Calculated properties

- (112̄0)-oriented HgBiAs surface (R3m), t_film = 8.0 Å: SG4 IP 4.3 eV
- KClF2 (R-3m), Br substituting for Cl, 1 in 8: DD-r²SCANH calculated largest spacing between adjacent energy levels near the Fermi level 8.133 eV, calculated E_LUMO − E_HOMO 8.133 eV